{"formula": "a-SiO2 (free OH areal density 1.4 nm⁻²)", "case": "one impact of a neutral 50 eV Ar atom, incident at 55° from the normal, on a line that passes 1.36 Å from O 3.6 Å below the top and 1.60 Å from O 4.2 Å below the top, slab at 0 K", "xc": "r2SCAN", "remark": "not checked against measurements; a longer run might end differently; one trajectory, not a mean; a learned potential made the glass", "net reaction energy of the Ar impact, relaxed slab with Ar and all ejecta at rest, against the untouched slab and free projectile [eV]": 5.15}
{"formula": "Cu diffusion along the Σ13 (31-40)[0001] symmetric tilt grain boundary in hcp Ru", "xc": "r2SCAN", "remark": "this method missed its lab check", "ΔE_seg (reference: most stable solute site in bulk Ru, negative = segregation favored) [eV]": -0.72}
{"formula": "MgO", "case": "N_O–H_i center, charge +1, Cs but nearly C3v symmetry, local vibrational mode: the 3rd highest of 3, a bend or wag of H across its bond to N", "xc": "HSE06 at r2SCAN's lattice", "mode frequency (harmonic) [cm-1]": 970}
{"formula": "gaseous WO2(OtBu)2", "case": "name: bis(tert-butoxo)dioxotungsten", "xc": "binary-encounter-Bethe (BEB) theory on Hartree-Fock orbitals with an ωB97M-V threshold", "remark": "not checked against measurements", "total EI cross section (100 eV) [Å²]": 28.1, "total EI cross section (200 eV) [Å²]": 23.3, "total EI cross section (500 eV) [Å²]": 14.1, "total EI cross section (1000 eV) [Å²]": 8.69}
{"formula": "(111) surface of β-PbF2", "case": "reaction PbH* + F* + SiH4(g) → PbH2* + SiH3F(g) at a top Pb atom (originally bonded to 7 F), cell area 1.35 nm²", "xc": "ωB97M-V//r2SCAN+rVV10", "remark": "not checked against measurements; a state may be metastable; may include a rearrangement of the surface", "ligand uptake energy (negative = exothermic) [eV]": 0.40}
{"formula": "Ti2CN", "sg": "I41/amd", "case": "Pt diffusion by exchange with a vacancy, atomically ordered alloy, impurity substituting for titanium and paired with a vacant titanium site", "xc": "r2SCAN", "remark": "this method missed its lab check; diffusion in real samples may be far faster", "equilibrium-vacancy diffusion activation energy with μ_Ti set to bulk Ti [eV]": 8.82}
{"formula": "zircon-type HfSiO4", "case": "B_Si–Y_Hf center, ground-state configuration in each charge state", "xc": "HSE06", "remark": "the supercell may bias an open shell's anisotropy; not checked against measurements", "dΔE_f/dε for (001) in-plane biaxial strain (positive in tension), q = -1, εF = 0 at the VBM [meV/%]": -51, "strain derivative of the defect formation energy for uniaxial stress along [100] (tensile strain positive), charge state -1, EF at the VBM, minimum over defect orientations [meV/%]": -32, "strain coefficient of the formation energy (tension positive) for uniaxial loading along [100] with free lateral relaxation, most positive over orientations, charge -1, Fermi level at EV [meV/%]": -17}
{"formula": "alpha-quartz GeO2", "sg": "P3121", "case": "F on O's site next to a vacancy of O, charge 0, spin 1/2, about C1 symmetry, nucleus: F with 1 Ge at 1.73 Å, part of the defect, 3.17 Å from the atom with the most spin", "xc": "PBEsol on HSE06 geometries", "remark": "this charge is never the stable one; in a test radical the isotropic part was over 25% off the all-electron value", "isotropic ¹⁹F hyperfine coupling constant [MHz]": 22.9, "¹⁹F dipolar hyperfine coupling T (A∥ = A_iso + 2T) [MHz]": 4.10}